| Crystal | Method | Remark | Result |
|---|---|---|---|
| gas-phase reaction Sn(SiMe3)Cl3 → SnCl3 + SiMe3 | PBE0-D3(BJ) | - | ΔH_diss(298 K) of the bond 292.6 kJ mol⁻¹; reaction entropy at 298 K and 1 bar 172 J/(mol K) |
| gas-phase reaction IrI2 → IrI + I | CCSD(T)//PBE0-D3(BJ) | not checked against measurements; spin-orbit coupling is treated only roughly | ΔH_diss(298 K) of the bond 277.1 kJ mol⁻¹ |